DFT results

At the r2SCAN meta-GGA level, V_N× in Hf₂GeN (space group No. 194) shows a change in net magnetic moment per vacancy of 0.00 μ_B.
At the r2SCAN meta-GGA level, v_Ga× in VWGaB₂ (space group No. 59) shows a change in net magnetic moment per vacancy of 0.00 μ_B.